Calculated properties

orthorhombic SnSiO₄ in #63 by r²SCAN+rVV10 → electron band mass 0.35 mₑ
monoclinic ZrSnO₄ in #13 by r²SCAN+rVV10 → electron band mass 0.89 mₑ
tetragonal YBiO₂Cl₂ in #129 by r²SCAN+D4 → electron band mass 0.46 mₑ